Simulation summary

Formula; Space group; Case; Theory; Vacuum work function [eV]
orthorhombic Zn3Ir3TiHf2; No. 63; (0 1 0) slab; r2SCAN; 4.14
hexagonal Ga2Li; No. 194; (10-13) slab; r2SCAN; 3.81
monoclinic Y3CaO2N2; No. 12; (0 0 1) slab; r2SCAN; 3.03
orthorhombic GaPt; No. 62; (0 1 3) slab; r2SCAN; 4.53
MnRuSn; Cmcm; (001) surface; r2SCAN; 3.95
SrPt2Si; R-3m; (0001) surface; r2SCAN; 1.94
monoclinic ScBaSb2; No. 14; (1 1 0) slab; r2SCAN+rVV10; 3.75
orthorhombic AlIrTa; No. 63; (0 2 1) slab; r2SCAN; 4.18
orthorhombic OsTaAs; No. 62; (1 0 0) slab; r2SCAN+rVV10; 4.26
tetragonal Sr3GeN2; No. 127; (1 0 0) slab; r2SCAN; 2.07
orthorhombic TaZrB4; No. 71; (1 0 2) slab; r2SCAN; 3.94
monoclinic Ti9Sc8ZnN18; No. 12; (1 3 -2) slab; r2SCAN; 2.47
monoclinic Sc4Lu2SiS5; No. 12; (1 0 -1) slab; r2SCAN; 2.84
tetragonal vanadium dihydride; No. 139; (1 0 1) slab; r2SCAN; 4.29
rhombohedral SiB4CP4; No. 160; (11-20) slab; r2SCAN; 5.32
rhombohedral Ta3N; No. 167; (11-26) slab; r2SCAN; 3.91